Calculated properties

[r²SCAN] amorphous In-Zn oxide (In:Zn = 5:1), In atom (bonded to 5 O; 2.65 Å from the defect) at interstitial H (charge -1; as a hydroxyl; nearest metals Zn at 2.2 Å, In at 2.4 Å, In at 2.5 Å, In at 2.7 Å and In at 3.1 Å) (remark: not checked against measurements; a learned potential made the glass; the structure isn't a minimum in HSE06; it may ionize in a larger cell; metals trap two of the electrons, and in HSE06 such forms are almost never as stable as charge +1; includes a lasting rearrangement of the glass; without the cell's charged background, about 0.2 eV higher per unit of positive charge; with the core hole its sign may differ): ΔEB(In 1s, initial state) with respect to the pristine-film In average = 0.39 eV, initial-state ΔBE(In 1s) vs. the same atom without the defect = 0.53 eV
[r²SCAN] a-InGaZnO (In:Ga:Zn = 10:1:1), In atom (bonded to 5 O; 3.89 Å from the defect) at interstitial H (charge -1; as a hydroxyl; nearest metals In at 2.4 Å, In at 2.5 Å, In at 2.7 Å, In at 2.9 Å and Ga at 3.2 Å) (remark: not checked against measurements; a learned potential made the glass; it may ionize in a larger cell; metals trap two of the electrons, and in HSE06 such forms are almost never as stable as charge +1; includes a lasting rearrangement of the glass; without the cell's charged background, about 0.2 eV higher per unit of positive charge; with the core hole its sign may differ): ΔEB(In 1s, initial state) with respect to the pristine-film In average = -0.04 eV, initial-state ΔBE(In 1s) vs. the same atom without the defect = 0.15 eV
[r²SCAN] amorphous In-Ga-O with In:Ga = 1:2, In atom (bonded to 6 O; to 5 O without the defect; 2.67 Å from the defect) at an O vacancy (charge 0; the missing O was bonded to 2 In and 1 Ga; nearest metals Ga at 1.6 Å, In at 1.7 Å, In at 2.7 Å, In at 2.9 Å and Ga at 3.4 Å) (remark: not checked against measurements; a learned potential made the glass; with the core hole its sign may differ): ΔEB(In 1s, initial state) with respect to the pristine-film In average = 0.30 eV, initial-state ΔBE(In 1s) vs. the same atom without the defect = 0.31 eV
[r²SCAN] amorphous In-Ga-Zn oxide (In:Ga:Zn = 3:2:1), In atom (bonded to 5 O; 3.83 Å from the defect) at interstitial H (charge -1; as H on metal; nearest metals Ga at 1.5 Å, In at 2.3 Å, Ga at 3.4 Å, Ga at 3.7 Å and Zn at 3.8 Å) (remark: not checked against measurements; a learned potential made the glass; usually not the lowest form at this charge; includes a lasting rearrangement of the glass; without the cell's charged background, about 0.2 eV higher per unit of positive charge; with the core hole its sign may differ): ΔEB(In 1s, initial state) with respect to the pristine-film In average = 0.15 eV, initial-state ΔBE(In 1s) vs. the same atom without the defect = -0.09 eV
[r²SCAN] amorphous In-Ga-O with In:Ga = 3:1, In atom (bonded to 5 O and 1 H; to 5 O without the defect; 1.94 Å from the defect) at interstitial H (charge -1; as H on metal; nearest metals In at 1.8 Å, In at 1.9 Å, Ga at 2.8 Å, In at 3.1 Å and In at 3.4 Å) (remark: not checked against measurements; a learned potential made the glass; usually not the lowest form at this charge; without the cell's charged background, about 0.2 eV higher per unit of positive charge; with the core hole its sign may differ): ΔEB(In 1s, initial state) with respect to the pristine-film In average = -0.43 eV, initial-state ΔBE(In 1s) vs. the same atom without the defect = -0.44 eV
[r²SCAN] amorphous In-Ga-Zn oxide (In:Ga:Zn = 1:1:2), In atom (bonded to 5 O; 3.81 Å from the defect) at an O vacancy (charge +2; the missing O was bonded to 1 Ga and 3 Zn; nearest metals Zn at 2.1 Å, Zn at 2.3 Å, Ga at 2.9 Å, Zn at 2.9 Å and Zn at 3.4 Å) (remark: not checked against measurements; a learned potential made the glass; without the cell's charged background, about 0.2 eV higher per unit of positive charge; with the core hole its sign may differ): ΔEB(In 1s, initial state) with respect to the pristine-film In average = -0.10 eV, initial-state ΔBE(In 1s) vs. the same atom without the defect = -0.01 eV
[r²SCAN] amorphous In-Zn-O with In:Zn = 1:2, In atom (bonded to 5 O; 2.68 Å from the defect) (the lower in shift of 2 such) at interstitial H (charge -1; as a hydroxyl; nearest metals Zn at 2.5 Å, Zn at 2.6 Å, Zn at 2.6 Å, In at 2.7 Å and In at 2.7 Å) (remark: not checked against measurements; a learned potential made the glass; it may ionize in a larger cell; metals trap two of the electrons, and in HSE06 such forms are almost never as stable as charge +1; includes a lasting rearrangement of the glass; without the cell's charged background, about 0.2 eV higher per unit of positive charge; with the core hole its sign may differ): ΔEB(In 1s, initial state) with respect to the pristine-film In average = 0.15 eV, initial-state ΔBE(In 1s) vs. the same atom without the defect = 0.08 eV
[r²SCAN] a-InGaZnO (In:Ga:Zn = 3:1:2), In atom (neighbours O at 2.10, 2.20, 2.23, 2.24 and 2.25 Å; H at 1.96 Å; nearest metal Zn at 3.08 Å; 1.96 Å from the defect) at an O vacancy with one H 4.4 Å away (charge -1; as H on metal; the missing O was bonded to 3 In; the metals nearest to the vacant site are In at 1.5 Å, In at 2.2 Å, Ga at 2.5 Å, In at 2.7 Å and In at 3.5 Å) (remark: not checked against measurements; a learned potential made the glass; it may ionize in a larger cell; metals trap two of the electrons, and in HSE06 such forms are almost never as stable as charge +1; includes a lasting rearrangement of the glass; without the cell's charged background, about 0.2 eV higher per unit of positive charge; with the core hole its sign may differ): ΔEB(In 1s, initial state) with respect to the pristine-film In average = 0.10 eV, initial-state ΔBE(In 1s) vs. the same atom without the defect = 0.37 eV